Simulation summary

(210) Bi$_{8}$Ag$_{7}$LiK$_{8}$Cl$_{40}$ surface in C2, No. 5 | r²SCAN | surface energy: 0.15 J/m2
Ti12Sn3O28(CO4) in C2, (110) surface | r²SCAN (remark: perhaps lowered by a distortion) | surface energy: 0.97 J/m2
BaSnO2 in C2/c, (10-1) surface | r²SCAN (remark: perhaps lowered by a distortion) | surface energy: 0.28 J/m2
(001) Fe$_{7}$BP$_{8}$O$_{32}$ surface in P1, No. 1 | r²SCAN+U | surface energy: 0.63 J/m2
(0001) Zn$_{3}$Na$_{2}$ surface in R-3m, No. 166 | r²SCAN | surface energy: 0.29 J/m2
(021) Sn$_{2}$Y surface in Cmcm, No. 63 | GGA-PBEsol | surface energy: 1.02 J/m2
(103) Pt$_{2}$ThSi$_{2}$ surface in P4/nmm, No. 129 | r²SCAN | surface energy: 1.58 J/m2
(11-2) Bi$_{2}$In$_{5}$Te surface in Cm, No. 8 | r²SCAN+rVV10 | surface energy: 0.48 J/m2
(10-10) TaRaS$_{3}$ surface in P6$_{3}$/mmc, No. 194 | r²SCAN+rVV10 | surface energy: 0.46 J/m2
(010) Al$_{4}$CoMg surface in Cmcm, No. 63 | r²SCAN | surface energy: 1.28 J/m2
(100) PtScGe surface in Pnma, No. 62 | r²SCAN | surface energy: 1.51 J/m2
(102) ScAgBa$_{2}$O$_{4}$ surface in P4/mmm, No. 123 | r²SCAN | surface energy: 0.93 J/m2